First-principles data

DFT-r2SCAN gives Pb5SnS5Se (P3m1) (+1.2% biaxial strain in the (0001) plane) a volume of 27.1 Å³/atom.

AM05+U gives Fr2CuAgS3O (Cm) a volume of 34.3 Å³/atom.

SOGGA gives Al2ScSn (P4/mmm) a lowest optical phonon at the zone centre (negative if imaginary) of 140.2 cm⁻¹.

DFT-HSE06 predicts that Ba4Zn2BiAsSb2 (Pm) has a mean electron effective mass of 0.45 m_e.